DFT results

[r2SCAN+rVV10] bare W(110) slab, full inhibitor layer of trichloro(propyl)silane (bound by Si(nPr)Cl3 → SiC3H7* + 3 Cl*), in-plane cell area 1.48 nm², areal density of 1.3 molecules/nm²: diameter of the widest opening once the most weakly held molecule is removed = 6.2 Å, fraction of the surface covered by the molecules' van der Waals spheres = 0.71, diameter of the widest opening = 2.8 Å, mean height of the molecules' top atoms above the surface = 5.7 Å
[r2SCAN+rVV10] amorphous Si3N4 with 4.3×10¹⁴ cm⁻² NH2 and 4.3×10¹⁴ cm⁻² NH, full inhibitor layer of ethanol (bound by EtOH → C2H5O* + H*, opening a bond of the surface), in-plane cell area 1.16 nm², areal density of 1.7 molecules/nm² (remark: one more molecule would fit; one patch of a glass that a learned potential made; sensitive to the site; the slab has a lower form; this layer may not form): diameter of the widest opening once the most weakly held molecule is removed = 8.9 Å, fraction of the surface covered by the molecules' van der Waals spheres = 0.34, diameter of the widest opening = 6.7 Å, mean height of the molecules' top atoms above the surface = 3.8 Å